transition-state theory on optB88-vdW//r2SCAN+rVV10 gives (2,4-dimethylpentadienyl)(ethylcyclopentadienyl)ruthenium adsorbed on a full inhibitor layer of trimethoxy(propyl)silane (bound by Si(nPr)(OMe)3 + H* → SiC5H13O2* + CH4O; 2.8 per nm²) on amorphous SiO2 film surface with an areal OH density of 4.1/nm² (slab cell with a surface area of 1.45 nm²) (remark: not checked against measurements; one patch of a glass that a learned potential made; the slab has a lower form; with estimated vibrations) a log10 of the molecular desorption rate constant in s⁻¹ at 150 °C of 9.8, a log10 of the molecular desorption rate constant in s⁻¹ at 250 °C of 11.5 and a log10 of the molecular desorption rate constant in s⁻¹ at 350 °C of 12.7.